Calculated properties

compound; functional; result
compound ScCu (B2) with copper richness equal to 0.2; PBE (five facets); "contribution of {100} facets to the total surface area 33.3 %; average work function 3.28 eV; mean surface stress 0.997 N/m"
compound ZrN (B1) with nitrogen richness equal to 0.6; PBE (five facets); "contribution of {100} facets to the total surface area 90.2 %; average work function 2.72 eV; spread of the work function Φ 1220 meV; mean surface stress 2.69 N/m"